| Crystal | Space group | Theory | Electron effective mass m* [m_0] |
|---|---|---|---|
| cesium bismuth fluoride (CsBiF4) | P4/mmm, No. 123 | DFT (PBEsol) | 0.50 |